Ag6P2O6SeS in R3, No. 146 was studied in DFT-PBEsol, where its directionally averaged hole effective mass (harmonic mean) equals 0.773 m0.
Ge2Si3 in Cm was studied in DFT-PBEsol, where its calculated direct band gap equals 0.750 eV.